Compound, Method, Stiffness coefficient c44 [GPa], Stiffness coefficient c55 [GPa], Stiffness coefficient c66 [GPa], Stiffness coefficient c15 [GPa], Stiffness coefficient c25 [GPa], Stiffness coefficient c35 [GPa]
kroehnkite Na₂Cu(SO₄)₂·2H₂O, DFT (r2SCAN), 23.8, 29.7, 20.3, 1.6, 3.1, 8.3